Task: estimate the harmonic transition-state theory on rev-vdW-DF2 result for the reaction Mo(CO)2* → Mo(CO)* + CO* on Mo(321) precovered with 10.8 N per nm² (1.11 nm² cell) (remark: this method missed its lab check on clean surfaces' barriers; the surface itself rearranges; the layer rearranges into a lower form than its reference; the layer has a lower arrangement that the search missed; the layer rearranges into a higher form than its reference, and a lower one may exist; the search may have missed a lower arrangement of the layer; only an estimate, as no saddle converged).
Answer: log10 of the reverse rate constant in s⁻¹ at 300 °C, per site at unit coverages 1.2